First-principles data

crystal  system  method  remark  Ru 3d5/2 BE (vs. EF, one-point calibration to experiment) [eV]  Ru 3d5/2 chemical shift referenced to the substrate's own Ru 3d5/2 line [eV]  Ru 3d5/2 CLS in the initial-state approximation, relative to the substrate peak [eV]  final-state relaxation term in BE(Ru 3d5/2) − BE(substrate Ru 3d5/2) [eV]
(2×2)-O/Ru(0001) (0.25 ML, hcp hollow)  surface Ru atom (bonded to 9 Ru, and to O of the adsorbate; 1.1 Å below the adsorbate-free surface's top heavy atom) beside intact adsorbed WOCl4, θ = 0.99 nm⁻²  r²SCAN ΔSCF on r²SCAN+rVV10 geometries  its lab check passed, but had no case like this; at best metastable, as a reacted form is lower  279.65  -0.34  -0.27  -0.07